Formula; System; Theory; Minimum bond distance r_min(Si–Si) [Å]; Upper end of the Si–Si bond-length range [Å]; Distance from surface Si to the bonded N atom of the adsorbate [Å]
bare Si(100), with buckled dimers (p(2×2)); "surface Si atom (bonded to 3 Si, and to N of the adsorbate; 0.4 Å below the adsorbate-free surface's top heavy atom; one of 2 alike) beside intact adsorbed Zr(NMe2)4, coverage 0.85 per nm²"; r2SCAN+rVV10; 2.34; 2.40; 1.84